Simulation summary

[SevenNet-l3i5 (machine-learned potential)] LaPbSbO6 (space group P312): elastic stiffness constant C44 = 49.15 GPa, VRH Poisson's ratio = 0.333, longitudinal wave speed c_L in a polycrystal = 5.116 km s⁻¹, S-wave velocity of the polycrystalline material = 2.563 km s⁻¹, elastic Debye temperature θ_D = 344.6 K
[r²SCAN] Sc2Au4ZnGa (space group R-3m), (11-20) surface, 11.5 Å thin film: mean distance to the closest neighbouring atom = 2.723 Å, distance between the top and bottom atomic planes of the slab = 10.21 Å, minimum interatomic distance = 2.615 Å